Computed values

The reaction Hf-O + NH3 → Hf-NH2 + H-O of one molecule with one Hf-O bond in amorphous HfAl2O5 (at one 2.12 Å bond picked as typical, with the attacked Hf bonded to 6 O, and the leaving O to 2 Al and 1 Hf at angles of 117° and 132° to the bond, with the molecule beside it, before it reacts) was studied in r2SCAN+rVV10 (remark: a learned potential made the glass; other bonds change too), where its distance from the attacked Hf to the leaving O equals 2.12 Å, its distance from the attacked Hf to the molecule's N equals 3.33 Å, its distance from the molecule's N to the transferred H equals 1.02 Å and its distance from the leaving O to the transferred H equals 2.59 Å. The reaction Hf-O + NH3 → Hf-NH2 + H-O of one molecule with one Hf-O bond in non-crystalline La2Hf2O7 (product state of a bond of 2.02 Å taken as typical, attacked Hf having 6 O neighbours, leaving O having 2 Hf and 1 La neighbours at 104° and 138° from the bond) was studied in r2SCAN+rVV10 (remark: a learned potential made the glass; other bonds change too; the attacked bond doesn't fully break), where its distance from the attacked Hf to the leaving O equals 2.15 Å, its distance from the attacked Hf to the molecule's N equals 2.26 Å, its distance from the molecule's N to the transferred H equals 2.35 Å and its distance from the leaving O to the transferred H equals 1.01 Å.